Simulation summary

[DD-r2SCAN] α-quartz silica (P3₂21), Zr substitutional on Si adjacent to a F interstitial defect (Zr_Si–Fᵢ), lowest formation energy configuration for each q (remark: the supercell may bias an open shell's anisotropy; not checked against measurements): dE_f/dε for biaxial strain in the (001) plane, tension positive, q = 0 = -104 meV/%, strain sensitivity of the defect formation energy under [100] uniaxial tensile stress, signed minimum over orientations (q = 0) = -87 meV/%, strain derivative of the defect formation energy for uniaxial stress along [100] (tensile strain positive), charge state 0, maximum over defect orientations = -5 meV/%